Calculated properties

When Sr$_{2}$MgH$_{6}$ (P$\bar{3}$m1, No. 164) (-1% [11$\bar{2}$0] uniaxial strain) is calculated with GGA-PBEsol (remark: doubtful), the electron effective mass is 0.40 m_e.
When Co$_{4}$Fe$_{3}$Pd (P$\bar{6}$m2, No. 187) is calculated with rSCAN, the magnetic moment is 1.98 μB/atom.
When alpha-oxygen (O) is calculated with rVV10, the lattice constant a is 5.802 Å, the lattice constant b is 3.350 Å, the lattice constant c is 4.239 Å, the density is 1.536 g/cm³, the mean distance to the nearest neighbour is 1.228 Å and the β of the conventional cell is 122.9 °. In experiments on it, the density is 1.538 g/cm³ (α).
When C$_{26}$H$_{12}$Se$_{8}$ (P$\bar{1}$, No. 2) is calculated with r2SCAN+D3(BJ), the lowest optical phonon at the zone centre (negative if imaginary) is 23.64 cm⁻¹.